Simulation summary

We ran HSE06 on the Vac_O–Zn_Ga pair in InGaZnO4 (indium gallium zinc oxide) (P2/m) (Ga and Zn ordered in rows, charge 0, spin 1/2, on the O site with 2 Ga and 2 Zn at a mean 1.99 Å, about Cs symmetry, nucleus: In with 6 O at 2.15 to 2.21 Å, 3.57 Å from the atom with the most spin, mean of 2 alike) (remark: this charge is never the stable one; the isotropic part lacks core polarization) and found that its ¹¹⁵In isotropic hyperfine constant is 59.9 MHz and its b(¹¹⁵In) (A∥ = a + 2b) is 1.01 MHz.
When the N_O–Ga_In pair in c-diindium trioxide (charge 0, spin 1/2, on the In site with 6 O at a mean 2.19 Å, about C1 symmetry, nucleus: In with 6 O at 2.13 to 2.23 Å, 4.19 Å from the atom with the most spin) is calculated with DD-PBE0 on HSE06 geometries (remark: the isotropic part lacks core polarization), the ¹¹⁵In isotropic hyperfine constant is -14.0 MHz and the b(¹¹⁵In) (A∥ = a + 2b) is 0.73 MHz.
When the Vac_Ga–In_Ga pair in α-gallium mononitride (charge -2, spin 1/2, about Cs symmetry, nucleus: In with 4 N at 2.07 to 2.17 Å, part of the defect, 2.07 Å from the atom with the most spin) is calculated with r2SCAN on HSE06 geometries (remark: the isotropic part lacks core polarization), the ¹¹⁵In isotropic hyperfine constant is -157 MHz and the b(¹¹⁵In) (A∥ = a + 2b) is -3.28 MHz.
When P_In in zincblende indium monophosphide (charge +1, spin 1/2, about C3v symmetry, nucleus: In with 4 P at 2.56 to 2.57 Å, 10.51 Å from the atom with the most spin, mean of 3 alike) is calculated with DD-PBE0 on HSE06 geometries (remark: its structure isn't quite that of the measured centre; the isotropic part lacks core polarization), the ¹¹⁵In isotropic hyperfine constant is 27.8 MHz and the b(¹¹⁵In) (A∥ = a + 2b) is 1.04 MHz.